PBEsol run on MoCoAl₅ (space group P4/mmm, #123) finished: bulk modulus B = 139 GPa
PET-MAD-S 1.6 (machine-learned potential) run on NaGaIn₂Cl₆ (space group R-3, #148) finished: bulk modulus B = 20 GPa
PET-OMat-S (machine-learned potential) run on Ti₃NbNi₂ (space group P4/mmm, #123) finished: bulk modulus B = 141 GPa
PBEsol run on Mg₃ZnSeTe₃ (space group Cm, #8) finished: bulk modulus B = 41 GPa
SevenNet-0 (machine-learned potential) run on CaTiTeO₆ (space group P312, #149) finished: bulk modulus B = 91 GPa
rVV10 run on ordered Zr₀.₇₅Ti₀.₂₅Te₂ (space group R-3m, #166) finished: bulk modulus B = 28 GPa
PBEsol run on Cs₂K₂NaLi₃Te₄ (space group Fmm2, #42) finished: bulk modulus B = 17 GPa
SevenNet-l3i5 (machine-learned potential) run on MgSnTe2 (space group P3m1) finished: bulk modulus B = 30 GPa
EAM (force field) run on Zr₃TiAg₂Cu₂ (space group I4mm, #107) finished: bulk modulus B = 107 GPa
SG4 run on Sc₂InYN₄ (space group P2/m, #10) finished: bulk modulus B = 190 GPa
SevenNet-l3i5 (machine-learned potential) run on BaSiF (space group R-3m, #166) finished: bulk modulus B = 41 GPa
PET-OMat-S (machine-learned potential) run on Zr₅In₃ (space group Cmmm, #65) finished: bulk modulus B = 88 GPa
PBEsol run on Ca3Zr2TiN6 (space group C2/m) finished: bulk modulus B = 179 GPa
SevenNet-0 (machine-learned potential) run on CuGeBiTe (space group R3m, #160) finished: bulk modulus B = 46 GPa
PBEsol run on ordered Ba₀.₅Ca₀.₅O (space group P6₃/mmc, #194) finished: bulk modulus B = 92 GPa
LDA run on TiPtSi (space group P6₃mc, #186) finished: bulk modulus B = 185 GPa
rVV10 run on Sb4Se4I3Cl (space group Cm) finished: bulk modulus B = 25 GPa
PBEsol run on PbTiTeO₆ (space group P312, #149) finished: bulk modulus B = 101 GPa
PET-OMAD-S (machine-learned potential) run on ordered Ga₀.₂Al₀.₈N (space group Imm2, #44) finished: bulk modulus B = 192 GPa
MACE-MPA-0 (machine-learned potential) run on Cs3RbO4 (space group C2) finished: bulk modulus B = 22 GPa
SevenNet-0 (machine-learned potential) run on Sc₆Sn₂O (space group Fm-3m, #225) finished: bulk modulus B = 79 GPa
PET-MAD-S 1.6 (machine-learned potential) run on MgAg6Al (space group P4/mmm) finished: bulk modulus B = 78 GPa
PET-OMAD-S (machine-learned potential) run on K4Cu3Ag (space group Pmm2) finished: bulk modulus B = 14 GPa
PET-OMAD-S (machine-learned potential) run on ordered W₀.₇₅Mo₀.₂₅Ta₂ (space group Immm, #71) finished: bulk modulus B = 208 GPa
PET-MAD-S 1.6 (machine-learned potential) run on GaAl₂As₃ (space group P31m, #157) finished: bulk modulus B = 68 GPa
PBEsol run on YSc₂AlO₆ (space group R3, #146) finished: bulk modulus B = 147 GPa
BEEF-vdW run on NbWSe₃Te (space group P3m1, #156) finished: bulk modulus B = 25 GPa
MACE-MPA-0 (machine-learned potential) run on ordered RhZn₀.₅Mg₀.₅ (space group P4/mmm, #123) finished: bulk modulus B = 126 GPa
HSE06 run on ordered ZrW₀.₅Mo₁.₅ (space group R-3m, #166) finished: bulk modulus B = 213 GPa
PBEsol run on Sc₃Ru₂Ni (space group P4/mmm, #123) finished: bulk modulus B = 142 GPa
SevenNet-l3i5+D3(BJ) (machine-learned potential) run on Tl₂H₂TeSe (space group P-1, #2) finished: bulk modulus B = 12 GPa
optPBE-vdW run on MgCd₃SeTe₃ (space group Pmm2, #25) finished: bulk modulus B = 37 GPa